Simulation summary

Calculations on neutral Ir on the B site (Ir_B) in Ir₃B₂ (space group Fdd2) (supercell of 30 atoms) with DFT-r2SCAN yield an average nearest-neighbor outward relaxation at the defect site of 0.227 Å and a largest atomic shift in the host crystal of 0.484 Å.
Calculations on neutral Nb on the Mo site (Nb_Mo) in Ti₄NbMo₃C₄ (space group R3m) (supercell of 24 atoms) with DFT-r2SCAN yield an average nearest-neighbor outward relaxation at the defect site of 0.015 Å and a largest atomic shift in the host crystal of 0.036 Å.
With DFT-r2SCAN, we obtain for a neutral Ni vacancy (site 2 of 3) in CoPt6Ni5 (space group P4/mmm) (48-atom cell) an average nearest-neighbor outward relaxation at the defect site of -0.027 Å and a largest atomic shift in the host crystal of 0.037 Å.
With DFT-r2SCAN, we obtain for a neutral vacancy on the Se sublattice (V_Se) (4-fold site) in ScZr₄Se₈ (space group R3̄m) (supercell of 26 atoms) an average nearest-neighbor outward relaxation at the defect site of -0.019 Å and a largest atomic shift in the host crystal of 0.101 Å.
Calculations on a neutral vacancy on the Zr sublattice (V_Zr) (site 2 of 2) in Zr₃Ta₅C₈ (space group C2/m) (supercell of 48 atoms) with DFT-r2SCAN yield an average nearest-neighbor outward relaxation at the defect site of 0.070 Å and a largest atomic shift in the host crystal of 0.077 Å.
Calculations on neutral Zr on the Bi site (Zr_Bi) (site 2 of 2) in CaBi₂ZrO₆ (space group R3) (supercell of 30 atoms) with DFT-HSE06 yield an average nearest-neighbor outward relaxation at the defect site of -0.342 Å and a largest atomic shift in the host crystal of 0.723 Å.
Calculations on a neutral vacancy on the Mo sublattice (V_Mo) in MoNi₉Ga₂ (space group P4/mmm) (supercell of 48 atoms) with DFT-r2SCAN yield an average nearest-neighbor outward relaxation at the defect site of -0.033 Å and a largest atomic shift in the host crystal of 0.063 Å.
Calculations on a neutral vacancy on the P sublattice (V_P) (site 1 of 2) in BaCdP₂O₇ (space group P1̄) (supercell of 44 atoms) with DFT-HSE06 yield an average nearest-neighbor outward relaxation at the defect site of -0.381 Å and a largest atomic shift in the host crystal of 1.719 Å.
Calculations on a neutral vacancy on the Ru sublattice (V_Ru) (next to 6 Al, 6 Ru and 2 Ta) in TaRu₆Al₅ (space group Cmmm) (supercell of 36 atoms) with DFT-r2SCAN yield an average nearest-neighbor outward relaxation at the defect site of -0.013 Å and a largest atomic shift in the host crystal of 0.061 Å.
With DFT-PBEsol, we obtain for a neutral vacancy on the O sublattice (v_O) (site 2 of 3) in BaV₂O₆ (space group C2/m) (supercell of 27 atoms) an average nearest-neighbor outward relaxation at the defect site of 0.127 Å and a largest atomic shift in the host crystal of 0.275 Å.
With DFT-r2SCAN, we obtain for a neutral Sc vacancy in ScTaC2 (space group Pmmn) (32-atom cell) an average nearest-neighbor outward relaxation at the defect site of 0.057 Å and a largest atomic shift in the host crystal of 0.094 Å.
Calculations on a neutral vacancy on the I sublattice (V_I) (4-fold site) in O₂I (space group P2₁/c) (supercell of 24 atoms) with r2SCAN+D3(BJ) yield an average nearest-neighbor outward relaxation at the defect site of 0.409 Å and a largest atomic shift in the host crystal of 2.105 Å.
With DFT-r2SCAN, we obtain for a neutral vacancy on the In sublattice (V_In) in BaYIn₂ (space group P4/mmm) (supercell of 32 atoms) an average nearest-neighbor outward relaxation at the defect site of -0.029 Å and a largest atomic shift in the host crystal of 0.101 Å.
Calculations on a neutral vacancy on the Ti sublattice (V_Ti) in Ti₂TaNbC₄ (space group R3̄m) (supercell of 32 atoms) with DFT-r2SCAN yield an average nearest-neighbor outward relaxation at the defect site of 0.059 Å and a largest atomic shift in the host crystal of 0.075 Å.
With DFT-r2SCAN, we obtain for a neutral vacancy on the Se sublattice (V_Se) (next to 2 Cd and 2 Zn) in ordered Cd₀.₇₅Zn₀.₂₅Se (space group Amm2) (supercell of 32 atoms) an average nearest-neighbor outward relaxation at the defect site of -0.023 Å and a largest atomic shift in the host crystal of 0.699 Å.
Calculations on a neutral vacancy on the In sublattice (V_In) in InGa₃Al₄As₈ (space group Pm) (supercell of 64 atoms) with DFT-r2SCAN yield an average nearest-neighbor outward relaxation at the defect site of -0.359 Å and a largest atomic shift in the host crystal of 0.517 Å.
Calculations on a neutral vacancy on the Zr sublattice (V_Zr) (site 1 of 2) in ZrS₂ (space group C2/m) (supercell of 36 atoms) with DFT-r2SCAN yield an average nearest-neighbor outward relaxation at the defect site of 0.290 Å and a largest atomic shift in the host crystal of 0.981 Å.
With DFT-r2SCAN, we obtain for a neutral Pd vacancy (next to 2 Al, 2 Hf and 8 Pd) in HfPd6Al (space group P4/mmm) (32-atom cell) an average nearest-neighbor outward relaxation at the defect site of -0.053 Å and a largest atomic shift in the host crystal of 0.235 Å.
With rVV10, we obtain for a neutral vacancy on the Sn sublattice (V_Sn) (site 2 of 3) in Ti₂Sn₃SSe₉ (space group P1) (supercell of 30 atoms) an average nearest-neighbor outward relaxation at the defect site of -0.016 Å and a largest atomic shift in the host crystal of 0.707 Å.
With DFT-PBEsol, we obtain for a neutral Ga vacancy (site 4 of 4) in In2Ga4P5Sb (space group Cm) (36-atom cell) an average nearest-neighbor outward relaxation at the defect site of -0.146 Å and a largest atomic shift in the host crystal of 0.311 Å.
Calculations on a neutral Ta vacancy in Ta2Pd9Au (space group P4/mmm) (24-atom cell) with DFT-r2SCAN yield an average nearest-neighbor outward relaxation at the defect site of -0.003 Å and a largest atomic shift in the host crystal of 0.170 Å.
With DFT-PBEsol, we obtain for a neutral Co vacancy (8-fold site) in Fe3Co2Ga3 (space group R3m) (48-atom cell) an average nearest-neighbor outward relaxation at the defect site of -0.117 Å and a largest atomic shift in the host crystal of 0.244 Å.
Calculations on neutral Te on the Mo site (Te_Mo) (site 1 of 2) in WMo₂VTe₈ (space group P1) (supercell of 24 atoms) with r2SCAN+rVV10 yield an average nearest-neighbor outward relaxation at the defect site of 0.307 Å and a largest atomic shift in the host crystal of 0.710 Å.
Calculations on a neutral vacancy on the Bi sublattice (V_Bi) in NaMnBi (space group P4/nmm) (supercell of 24 atoms) with DFT-PBEsol yield an average nearest-neighbor outward relaxation at the defect site of -0.386 Å and a largest atomic shift in the host crystal of 0.530 Å.